## Ag1 Pd5 Sn3 in P6_3/mcm, #193
r2SCAN meta-GGA results
net moment: 0.00 μB/atom

## Ba16 Se32 Th1 Ti7 in Cm, #8
HSEsol results
energy of formation: -1.90 eV/atom

## Ba3 O9 Se2 in P6_3/mmc, #194
r2SCAN meta-GGA results
volume: 14.1 Å³/atom

## Sc8TiSi7O28 in Cm, no spin
r2SCAN0 results
calculated band gap: 7.31 eV

## Cd24Zn7TiO32 in Cm
r2SCAN meta-GGA results
bulk modulus: 112 GPa

## Hf3ZrN2 in C2/m, dilute W solute
r2SCAN meta-GGA results
heat of solution of W: 1.55 eV
heat of solution of W at saturation: 1.73 eV
change of volume by one atom of W: -8.4 Å³

## Ag1 Al1 Hg2 Te4 in I-42m, #121
r2SCAN+rVV10 results
volume: 32.5 Å³/atom

## CuZn2GaTe4 in I-42m
HSE06 hybrid DFT results
calculated least direct gap: 1.70 eV